Relaxed structures from a DFT study of Hf on Ga's site near the interface of amorphous HfO2 on amorphous InGa3Zn2O8

They can include metastable forms and reference structures, such as a clean host or a free molecule. Learned potentials proposed many of the starting structures, and made any amorphous part.

A periodic cell (Ga29Hf41In10O160Zn20, charge +1), relaxed in r2SCAN:
260
Lattice="11 0 0 0 11 0 0 0 25.96" pbc="T T T"
O 6.296 8.389 0.011
Ga 0.861 4.859 0.201
O 0.618 1.33 0.361
Ga 1.808 9.348 0.544
O 4.517 5.74 0.732
O 4.268 10.977 0.66
O 0.542 8.037 0.828
O 3.442 8.447 0.916
Zn 4.761 1.881 0.974
O 10.265 5.832 0.964
In 9.733 2.43 1.086
O 7.685 9.96 1.34
Zn 7.276 0.849 1.726
O 1.823 5.496 1.7
O 7.174 5.847 1.709
Zn 7.069 7.957 1.788
In 9.772 9.806 1.838
O 1.022 10.354 1.93
Ga 1.39 1.277 2.112
O 6.215 2.594 2.139
Zn 5.708 4.553 2.061
Ga 4.485 9.751 2.09
O 3.143 2.004 2.159
Ga 0.502 6.767 2.288
O 9.021 7.769 2.336
O 0.584 3.018 2.385
O 9.334 0.854 2.474
Ga 8.89 5.593 2.522
In 3.466 6.732 2.461
O 8.895 3.708 2.553
Zn 2.613 3.812 2.696
O 5.223 8.05 2.855
O 5.754 0.029 2.974
O 1.702 7.844 3.182
O 4.242 4.825 3.362
O 3.332 10.15 3.481
Zn 7.542 2.865 3.614
O 10.578 5.785 3.575
Zn 4.059 0.996 3.677
Ga 1.492 9.659 3.724
Ga 0.149 4.051 3.889
O 10.288 9.616 4.002
O 1.154 0.733 4.055
O 8.154 6.013 4.29
In 10.06 0.774 4.503
In 9.04 7.913 4.489
Ga 6.717 10.596 4.456
O 1.882 4.236 4.582
Ga 5.448 7.817 4.703
O 7.082 8.836 4.697
O 3.489 6.816 4.813
O 7.995 0.901 4.948
O 10.225 2.929 5.024
O 6.637 3.501 5.133
O 3.685 1.996 5.215
Ga 3.489 4.96 5.154
Ga 7.216 5.149 5.566
O 1.599 9.293 5.591
O 5.874 6.374 5.727
O 5.812 0.179 5.957
In 1.909 1.266 5.965
Ga 2.721 7.952 6.008
Zn 5.088 2.821 6.171
O 4.53 8.616 6.32
O 9.674 7.873 6.473
O 10.791 0.314 6.553
Zn 10.958 9.302 6.622
Ga 7.402 1.016 6.758
Ga 10.421 3.32 6.801
O 4.078 4.438 6.854
Ga 4.689 10.298 7.093
O 1.085 2.664 7.29
O 10.46 5.082 7.269
O 7.881 5.175 7.317
O 3.005 0.027 7.358
Zn 5.604 7.167 7.418
O 2.023 7.239 7.55
O 6.296 2.235 7.595
O 9.071 2.265 7.577
Ga 9.103 6.566 7.634
O 8.271 10.678 7.782
Zn 0.996 5.66 8.079
Ga 9.872 0.566 8.194
O 7.298 7.604 8.325
O 0.34 9.788 8.629
O 5.749 10.345 8.591
In 7.675 3.531 8.669
Ga 4.218 4.532 8.781
Ga 2.153 10.269 8.819
O 4.526 6.535 8.902
Ga 7.372 9.382 8.902
Zn 1.845 2.453 8.976
Zn 5.489 1.321 9.208
O 3.823 2.707 9.196
O 10.137 6.893 9.213
Ga 2.815 7.275 9.259
O 3.47 9.071 9.315
O 2.339 5.282 9.466
O 6.008 4.537 9.626
O 2.048 0.654 9.996
O 9.839 0.936 10.023
Ga 10.657 8.658 9.972
O 7.143 1.957 10.089
In 6.309 6.579 10.203
O 8.856 9.281 10.165
O 1.384 7.789 10.407
O 8.829 4.144 10.464
O 0.924 2.956 10.615
Ga 9.554 5.853 10.678
O 6.279 8.788 10.659
Ga 4.617 9.684 10.724
O 4.911 0.482 10.912
Ga 8.268 0.856 11.042
Zn 0.47 0.554 11.061
In 3.441 1.864 11.246
Ga 1.724 4.525 11.187
O 8.126 6.813 11.235
Zn 7.084 3.44 11.477
O 3.457 3.968 11.603
O 0.071 5.343 11.597
Ga 7.917 8.734 11.758
O 0.129 9.67 11.753
O 5.069 6.656 11.908
In 10.155 3.14 12.018
O 3.506 9.181 12.152
O 7.765 10.599 12.298
Hf 1.553 8.212 12.408
O 8.251 2.09 12.497
Ga 4.49 5.074 12.574
O 10.932 1.291 12.786
O 6.07 4.13 12.86
O 2.866 0.978 13.016
O 2.359 6.395 12.957
O 1.296 3.727 13.2
O 10.87 7.447 13.24
Zn 5.847 7.632 13.341
Zn 10.356 10.43 13.417
O 7.665 8.114 13.485
O 9.732 4.313 13.724
Hf 0.363 5.588 13.795
Zn 3.517 10.224 13.759
Hf 7.416 0.815 14.115
Hf 1.491 1.96 14.076
O 2.105 8.657 14.378
O 4.413 5.306 14.465
O 5.724 2.068 14.666
Zn 8.613 6.962 14.705
O 8.973 10.703 14.753
Hf 3.222 6.945 14.889
O 4.936 8.08 14.931
Hf 5.932 4.071 14.955
O 0.628 10.976 15.062
O 8.423 2.171 15.326
O 7.529 5.163 15.344
O 6.127 10.655 15.262
O 1.701 5.622 15.399
O 2.907 2.439 15.507
O 10.162 5.976 15.542
O 0.159 2.454 15.597
O 3.383 10.609 15.621
Hf 9.339 4.024 15.774
Hf 9.955 0.9 16.095
Hf 4.595 1.113 16.105
Hf 1.5 9.541 16.244
O 7.856 7.783 16.316
Hf 6.176 8.95 16.501
O 2.644 7.673 16.727
O 10.978 8.137 16.721
O 5.573 4.008 16.942
O 0.013 4.202 17.123
Hf 0.734 6.269 17.1
Hf 1.836 3.096 17.15
O 5.416 7.231 17.5
O 10.307 10.431 17.467
O 5.942 1.253 17.601
O 8.486 4.389 17.594
Hf 6.895 5.756 17.764
Hf 9.167 8.546 17.768
O 7.598 9.853 17.829
O 9.504 1.884 17.865
O 3.538 2.025 17.9
O 2.275 10.11 17.942
O 2.233 4.904 18.049
O 5.048 9.72 18.066
O 1.065 1.781 18.439
Hf 3.674 8.158 18.502
O 8.243 6.936 18.746
Hf 5.335 2.947 18.76
Hf 10.028 3.713 18.905
O 10.752 5.851 18.911
O 1.646 7.597 19.061
Hf 6.427 0.012 19.241
Hf 10.085 0.459 19.238
Hf 2.704 0.58 19.319
O 6.069 4.903 19.347
O 10.134 8.543 19.562
O 3.833 6.543 19.719
O 6.946 2.178 19.773
O 4.654 0.986 19.992
Hf 1.771 5.691 19.951
O 8.382 10.862 20.136
O 8.813 4.585 20.221
O 3.256 9.5 20.158
O 0.794 10.875 20.176
O 0.715 3.941 20.283
O 9.876 2.132 20.436
O 4.269 3.495 20.424
Hf 9.468 6.55 20.466
Hf 0.974 8.854 20.579
O 6.17 9.813 20.965
O 2.377 1.706 21.105
Hf 4.748 5.376 21.18
Hf 7.631 3.292 21.309
O 0.403 6.842 21.298
O 8.086 7.742 21.351
Hf 0.557 2.341 21.538
O 2.654 5.61 21.76
Hf 8.123 9.684 21.835
Hf 4.388 9.093 21.887
Hf 4.231 2.056 21.992
O 6.643 4.936 21.96
O 5.319 7.223 22.031
O 10.306 9.535 21.957
O 2.292 8.469 22.191
O 9.134 5.714 22.45
O 4.225 0.011 22.527
O 6.247 2.164 22.498
O 8.721 2.835 22.947
O 4.252 4 22.899
Hf 7.245 6.708 22.95
O 0.475 3.522 23.127
Hf 1.629 6.787 23.098
O 0.446 0.967 23.219
O 7.224 8.734 23.514
O 8.687 10.796 23.523
Hf 10.687 10.187 23.782
Hf 9.645 4.419 23.895
O 3.166 1.749 24.03
O 0.307 8.219 23.979
O 4.289 8.954 24.028
Hf 7.11 2.203 24.412
O 3.108 6.377 24.412
O 0.311 5.81 24.53
O 5.798 5.975 24.463
Hf 3.914 10.891 24.562
O 6.064 0.327 24.694
Hf 1.265 2.212 24.663
O 8.492 6.545 24.723
Hf 4.142 4.491 24.791
O 1.904 10.293 24.945
O 8.025 3.926 25.076
Hf 7.496 9.979 25.171
O 5.424 3.01 25.405
Hf 10.183 7.371 25.414
Hf 4.637 7.47 25.357
O 10.669 3.508 25.53
O 2.327 3.846 25.481
O 9.603 9.425 25.537
Zn 7.191 5.487 25.808
O 8.204 1.273 25.894

A periodic cell (Ga29Hf41In10O160Zn20, charge +1), relaxed in r2SCAN:
260
Lattice="11 0 0 0 11 0 0 0 25.96" pbc="T T T"
Ga 0.858 4.843 0.191
O 0.615 1.33 0.37
Ga 1.799 9.347 0.539
O 4.504 5.734 0.731
O 4.282 10.98 0.668
O 0.528 8.04 0.826
O 3.433 8.445 0.909
Zn 4.751 1.884 0.979
O 10.259 5.823 0.957
In 9.721 2.423 1.081
O 7.666 9.953 1.323
Zn 7.258 0.839 1.72
O 1.816 5.501 1.688
O 7.172 5.846 1.699
Zn 7.07 7.952 1.765
In 9.759 9.807 1.817
O 1.015 10.361 1.923
Zn 5.692 4.563 2.042
Ga 1.383 1.287 2.117
O 6.201 2.603 2.135
Ga 4.491 9.76 2.091
O 3.142 2.008 2.187
Ga 0.487 6.764 2.278
O 9.02 7.769 2.327
O 0.577 3.024 2.387
In 3.45 6.754 2.441
O 9.313 0.849 2.474
O 8.884 3.701 2.55
Ga 8.886 5.584 2.516
Zn 2.607 3.83 2.683
O 5.228 8.064 2.831
O 5.752 0.044 3.022
O 1.674 7.843 3.19
O 4.233 4.861 3.36
O 3.318 10.134 3.468
Zn 7.52 2.873 3.603
O 10.573 5.777 3.57
Zn 4.017 0.984 3.698
Ga 1.464 9.665 3.704
Ga 0.154 4.049 3.899
O 10.29 9.622 3.982
O 1.147 0.745 4.064
O 8.153 6.017 4.283
In 10.06 0.776 4.494
In 9.043 7.922 4.471
Ga 6.731 10.627 4.5
O 1.895 4.24 4.574
Ga 5.446 7.851 4.673
O 7.088 8.857 4.701
O 3.485 6.877 4.806
O 8.017 0.924 4.984
O 10.218 2.933 5.032
O 6.598 3.505 5.119
Ga 3.47 5.028 5.138
O 3.683 1.826 5.34
Ga 7.189 5.154 5.539
O 1.612 9.387 5.587
O 5.87 6.406 5.696
In 1.865 1.149 6.036
Ga 2.73 8.032 5.991
O 5.899 0.185 6.052
Zn 5.047 2.842 6.165
O 4.536 8.684 6.293
O 9.702 7.877 6.448
O 10.752 0.282 6.581
Zn 10.991 9.284 6.663
Ga 7.472 1.092 6.803
Ga 10.415 3.325 6.806
O 4.068 4.482 6.815
Ga 4.693 10.354 7.103
O 1.027 2.582 7.327
O 10.476 5.087 7.266
O 7.877 5.183 7.283
Zn 5.683 7.261 7.361
O 1.977 7.372 7.537
O 2.995 10.963 7.489
O 6.293 2.29 7.598
O 9.058 2.265 7.608
Ga 9.095 6.574 7.593
O 8.251 10.74 7.917
Zn 0.9 5.793 8.203
Ga 9.918 0.565 8.27
O 7.372 7.633 8.29
In 7.657 3.599 8.691
Ga 4.16 4.613 8.731
O 0.333 9.812 8.685
O 5.644 10.244 8.677
O 4.548 6.716 8.812
Ga 7.431 9.38 8.941
Ga 2.102 10.383 8.979
Zn 1.706 2.65 9.05
O 3.742 2.796 9.139
Zn 5.451 1.536 9.193
O 10.124 6.875 9.177
Ga 2.826 7.313 9.196
O 2.395 5.38 9.443
O 5.932 4.624 9.55
O 3.226 9.14 9.846
Ga 10.718 8.618 10.023
O 1.89 0.803 10.09
O 9.894 0.957 10.104
O 7.146 2.057 10.121
In 6.278 6.63 10.164
O 8.961 9.258 10.253
O 1.327 7.635 10.358
O 8.82 4.18 10.463
O 6.383 8.832 10.586
Ga 4.85 9.893 10.562
O 0.966 3.271 10.688
Ga 9.482 5.901 10.664
O 4.867 0.681 10.82
Ga 8.281 0.929 11.043
In 3.357 2.016 11.18
O 8.053 6.828 11.249
Zn 0.407 0.483 11.334
Ga 1.756 4.84 11.378
Zn 7.198 3.47 11.594
O 3.472 4.077 11.613
O 10.96 5.549 11.67
O 4.915 6.762 11.779
Ga 7.919 8.77 11.78
O 0.432 9.564 11.801
In 10.238 3.215 12.043
Hf 2.164 8.456 12.051
O 7.641 10.678 12.231
O 4.066 9.336 12.295
O 8.365 2.114 12.51
Ga 4.633 5.127 12.488
O 2.203 6.555 12.731
O 0.144 1.516 12.905
O 6.137 4.194 12.917
O 2.991 1.138 13.021
Zn 5.526 8.032 13.158
O 1.314 4.041 13.262
O 7.377 8.25 13.432
O 10.236 7.651 13.504
O 9.695 4.37 13.743
Hf 0.128 5.827 13.792
Zn 10.467 9.541 13.765
Zn 3.637 10.444 13.809
Hf 1.697 2.271 14.029
Hf 7.496 0.785 14.097
O 2.155 8.699 14.13
O 4.263 5.347 14.333
Zn 8.594 7.283 14.592
O 5.853 2.094 14.703
O 8.942 10.605 14.733
Hf 3.16 6.992 14.785
Hf 5.669 4.064 15.025
O 4.868 8.078 14.959
O 0.467 10.585 15.041
O 6.073 10.659 15.232
O 8.632 2.131 15.261
O 1.558 5.821 15.269
O 3.208 2.7 15.482
O 7.303 5.092 15.491
O 10.01 5.99 15.633
O 3.296 10.733 15.637
O 0.661 2.054 15.735
Hf 9.118 4.112 15.761
Hf 10.053 0.808 16.017
Hf 4.666 1.13 16.125
Hf 1.588 9.471 16.236
O 7.851 7.816 16.262
Hf 6.141 8.927 16.474
O 2.705 7.694 16.659
O 10.998 8.111 16.74
O 5.439 3.96 17.013
O 10.962 4.076 16.963
Hf 0.637 6.191 17.057
Hf 1.892 3.01 17.164
O 5.431 7.212 17.523
O 10.167 10.391 17.485
O 5.99 1.238 17.62
O 8.431 4.307 17.654
O 9.588 1.84 17.818
Hf 6.852 5.697 17.776
Hf 9.148 8.515 17.754
O 3.536 1.903 17.885
O 7.523 9.766 17.867
O 2.161 4.879 17.969
O 4.978 9.722 18.006
O 2.186 10.102 17.963
Hf 3.676 8.11 18.492
O 1.095 1.814 18.581
O 8.225 6.874 18.709
Hf 5.322 2.888 18.814
Hf 10.051 3.652 18.852
O 10.73 5.766 18.869
O 1.652 7.555 19.035
Hf 10.082 0.446 19.224
Hf 6.427 10.961 19.24
Hf 2.693 0.537 19.346
O 6.063 4.834 19.383
O 10.123 8.456 19.55
O 3.829 6.465 19.677
O 6.948 2.13 19.801
Hf 1.771 5.654 19.92
O 4.653 0.966 20.002
O 3.271 9.452 20.14
O 8.382 10.819 20.119
O 8.84 4.53 20.211
O 0.771 10.821 20.186
O 0.72 3.924 20.293
O 9.851 2.113 20.432
O 4.202 3.462 20.421
Hf 9.454 6.495 20.439
Hf 0.952 8.804 20.546
O 6.157 9.767 20.95
O 2.371 1.637 21.148
Hf 4.743 5.336 21.174
Hf 7.657 3.263 21.301
O 0.397 6.79 21.266
O 8.07 7.692 21.329
Hf 0.553 2.317 21.515
O 2.652 5.593 21.739
Hf 8.117 9.637 21.813
Hf 4.379 9.061 21.884
O 10.284 9.479 21.944
Hf 4.226 2.026 22.001
O 6.642 4.902 21.961
O 5.299 7.189 22.015
O 2.277 8.44 22.167
O 9.126 5.681 22.445
O 6.241 2.148 22.504
O 4.231 10.98 22.53
O 4.244 3.979 22.894
Hf 7.236 6.674 22.937
O 8.721 2.798 22.956
O 0.475 3.489 23.119
Hf 1.623 6.758 23.075
O 0.427 0.942 23.218
O 7.2 8.709 23.489
O 8.675 10.761 23.501
Hf 10.669 10.161 23.755
Hf 9.65 4.387 23.881
O 3.168 1.728 24.033
O 0.316 8.201 23.974
O 4.269 8.931 24.025
Hf 7.104 2.195 24.408
O 3.098 6.354 24.4
O 0.306 5.789 24.52
O 5.787 5.955 24.459
Hf 3.917 10.872 24.561
O 6.062 0.309 24.69
Hf 1.26 2.183 24.654
O 8.482 6.556 24.713
Hf 4.133 4.473 24.78
O 1.907 10.297 24.948
O 8.022 3.922 25.065
Hf 7.486 9.953 25.147
Hf 4.626 7.45 25.348
O 5.417 3.001 25.406
Hf 10.183 7.355 25.4
O 10.667 3.492 25.526
O 2.322 3.822 25.482
O 9.594 9.411 25.524
Zn 7.195 5.484 25.797
O 8.199 1.269 25.893
O 6.287 8.371 25.952

A periodic cell (Ga29Hf41In10O160Zn20, net moment 1 μB), relaxed in r2SCAN:
260
Lattice="11 0 0 0 11 0 0 0 25.96" pbc="T T T"
Ga 0.863 4.888 0.21
O 0.624 1.372 0.385
Ga 1.821 9.362 0.54
O 4.527 5.766 0.708
O 4.286 10.998 0.658
O 0.612 7.999 0.788
O 3.463 8.47 0.91
Zn 4.758 1.904 0.98
O 10.262 5.845 0.979
In 9.725 2.471 1.109
O 7.679 9.989 1.337
Zn 7.282 0.879 1.745
O 1.827 5.522 1.712
O 7.193 5.881 1.698
Zn 7.088 7.983 1.791
In 9.766 9.848 1.85
O 1.001 10.358 1.909
Zn 5.748 4.566 2.027
Ga 1.388 1.304 2.129
Ga 4.515 9.771 2.092
O 3.142 2.031 2.162
O 6.208 2.605 2.151
Ga 0.486 6.785 2.298
O 9.059 7.81 2.325
O 0.601 3.065 2.426
In 3.473 6.778 2.424
O 9.336 0.882 2.477
Ga 8.883 5.586 2.544
O 8.844 3.71 2.575
Zn 2.612 3.844 2.695
O 5.27 8.077 2.839
O 5.764 0.042 2.993
O 1.674 7.865 3.201
O 4.275 4.835 3.3
O 3.323 10.178 3.444
O 10.56 5.795 3.592
Zn 4.072 1.018 3.672
Zn 7.495 2.872 3.675
Ga 1.485 9.689 3.707
O 1.15 0.744 4.036
Ga 0.204 4.093 3.951
O 10.285 9.654 4.024
O 8.105 6.068 4.281
In 10.049 0.803 4.512
In 9.057 7.935 4.492
Ga 6.709 10.599 4.487
O 1.93 4.383 4.628
O 3.575 6.894 4.706
Ga 5.485 7.786 4.705
O 7.095 8.838 4.729
O 7.968 0.953 4.947
O 10.265 2.932 5.036
Ga 3.643 5.035 5.072
O 3.682 2.007 5.214
O 6.595 3.578 5.179
Ga 7.281 5.196 5.64
O 1.644 9.362 5.584
O 5.816 6.303 5.773
Ga 2.737 7.973 5.941
O 5.802 0.183 5.988
In 1.935 1.181 5.968
Zn 5.047 2.845 6.206
O 4.532 8.635 6.297
O 9.79 7.829 6.437
O 10.809 0.347 6.566
Zn 10.985 9.324 6.595
Ga 7.376 1.037 6.77
Ga 10.473 3.252 6.826
O 3.824 4.467 6.886
O 10.879 5.008 7.127
Ga 4.688 10.287 7.132
O 1.224 2.707 7.268
Zn 1.804 4.975 7.306
O 8.186 5.154 7.282
O 3.011 0.025 7.409
O 2.091 7.041 7.37
Zn 5.447 7.183 7.44
Ga 9.647 6.345 7.497
O 6.297 2.287 7.601
O 9.116 2.267 7.623
O 8.248 10.68 7.757
Ga 9.857 0.527 8.215
O 7.031 7.653 8.389
O 0.331 9.742 8.608
O 5.715 10.384 8.647
In 7.71 3.553 8.679
Ga 2.149 10.197 8.838
Ga 4.234 4.501 8.916
Ga 7.329 9.383 8.888
Zn 1.876 2.3 8.988
O 4.45 6.468 8.95
O 3.858 2.654 9.235
O 10.066 6.872 9.229
Ga 2.671 7.142 9.156
Zn 5.477 1.322 9.253
O 2.341 5.141 9.346
O 3.447 8.97 9.281
O 6.049 4.542 9.639
Ga 10.607 8.605 9.933
O 2.074 0.569 10.04
O 9.835 0.896 10.039
O 7.139 1.952 10.089
O 8.804 9.251 10.121
In 6.276 6.633 10.188
O 1.355 7.721 10.384
O 8.831 4.105 10.506
O 0.906 2.85 10.607
Ga 9.536 5.827 10.68
Ga 4.556 9.656 10.725
O 6.234 8.815 10.793
O 4.912 0.45 10.992
Ga 8.258 0.864 11.043
Ga 1.664 4.481 11
Zn 0.473 0.515 11.078
In 3.445 1.847 11.311
O 8.104 6.779 11.264
Zn 7.059 3.468 11.482
O 3.373 3.976 11.594
O 0.082 5.287 11.575
Ga 7.915 8.681 11.744
O 0.058 9.604 11.701
O 5.061 6.632 11.924
In 10.158 3.108 12.061
O 3.41 9.172 12.135
O 8 10.559 12.34
Hf 1.501 8.184 12.385
O 8.18 2.08 12.527
Ga 4.402 5.082 12.584
O 10.866 1.204 12.808
O 5.968 4.081 12.855
O 2.355 6.393 12.986
O 2.832 0.948 13.051
O 1.209 3.638 13.241
O 10.835 7.377 13.214
Zn 9.98 10.405 13.176
Zn 5.856 7.621 13.329
O 7.672 8.12 13.505
O 9.678 4.332 13.72
Hf 0.378 5.535 13.782
Zn 3.48 10.186 13.756
Hf 1.428 1.876 14.121
Hf 7.399 0.86 14.167
O 2.04 8.658 14.38
O 4.386 5.313 14.485
O 5.692 2.07 14.698
Zn 8.632 6.957 14.697
O 8.954 10.713 14.807
Hf 5.908 4.083 14.948
Hf 3.201 6.962 14.887
O 4.921 8.092 14.912
O 0.665 0.076 15.212
O 6.113 10.662 15.276
O 8.379 2.18 15.363
O 7.503 5.173 15.352
O 1.7 5.608 15.408
O 2.861 2.402 15.529
O 10.17 5.965 15.548
O 0.06 2.512 15.583
O 3.39 10.57 15.627
Hf 9.343 4.024 15.775
Hf 9.946 0.896 16.121
Hf 4.566 1.098 16.118
O 7.847 7.773 16.323
Hf 1.487 9.557 16.25
Hf 6.167 8.95 16.491
O 2.63 7.671 16.735
O 10.96 8.146 16.728
O 5.56 4.024 16.944
O 0.014 4.211 17.149
Hf 0.726 6.278 17.09
Hf 1.827 3.11 17.161
O 5.403 7.244 17.495
O 10.276 10.432 17.511
O 5.93 1.265 17.607
O 8.486 4.401 17.595
Hf 6.894 5.768 17.739
Hf 9.155 8.554 17.775
O 7.576 9.851 17.834
O 9.491 1.892 17.896
O 3.53 2.039 17.915
O 2.273 10.115 17.955
O 2.237 4.912 18.061
O 5.037 9.736 18.06
O 1.053 1.792 18.447
Hf 3.665 8.176 18.497
Hf 5.333 2.967 18.756
O 8.235 6.941 18.751
Hf 10.019 3.721 18.912
O 10.753 5.868 18.916
O 1.643 7.615 19.071
Hf 6.417 0.023 19.236
Hf 10.079 0.473 19.262
Hf 2.697 0.592 19.328
O 6.062 4.924 19.336
O 10.127 8.547 19.573
O 3.831 6.565 19.721
O 6.941 2.194 19.777
Hf 1.768 5.707 19.949
O 4.649 0.997 20
O 8.37 10.875 20.139
O 8.805 4.598 20.22
O 3.256 9.516 20.165
O 0.796 10.888 20.19
O 0.708 3.958 20.293
O 4.268 3.512 20.423
O 9.865 2.149 20.466
Hf 9.466 6.562 20.461
Hf 0.97 8.865 20.582
O 6.165 9.826 20.971
O 2.372 1.728 21.113
Hf 4.752 5.394 21.168
Hf 7.637 3.302 21.313
O 0.401 6.857 21.305
O 8.086 7.758 21.349
Hf 0.554 2.367 21.552
O 2.653 5.625 21.758
Hf 8.12 9.697 21.838
Hf 4.386 9.111 21.888
Hf 4.233 2.075 21.99
O 6.646 4.952 21.952
O 5.32 7.241 22.031
O 10.301 9.56 21.956
O 2.288 8.486 22.197
O 9.135 5.723 22.441
O 4.219 0.032 22.528
O 6.248 2.181 22.502
O 4.256 4.02 22.896
Hf 7.251 6.721 22.942
O 8.716 2.859 22.965
O 0.474 3.547 23.141
Hf 1.628 6.801 23.098
O 0.443 0.991 23.234
O 7.237 8.745 23.517
O 8.69 10.813 23.527
Hf 10.686 10.205 23.783
Hf 9.64 4.451 23.911
O 3.165 1.774 24.038
O 0.296 8.236 23.971
O 4.292 8.98 24.027
Hf 7.114 2.224 24.419
O 3.119 6.399 24.402
O 0.314 5.831 24.537
O 5.811 5.992 24.451
Hf 3.917 10.917 24.564
O 6.068 0.344 24.684
Hf 1.265 2.237 24.677
O 8.515 6.54 24.709
Hf 4.143 4.513 24.788
O 1.907 10.319 24.945
O 8.029 3.942 25.098
Hf 7.5 10.005 25.175
Hf 4.656 7.491 25.343
O 5.426 3.033 25.409
Hf 10.19 7.397 25.426
O 10.669 3.533 25.544
O 2.328 3.874 25.485
O 9.615 9.443 25.547
Zn 7.199 5.518 25.801
O 8.206 1.29 25.894
O 6.319 8.399 25.957
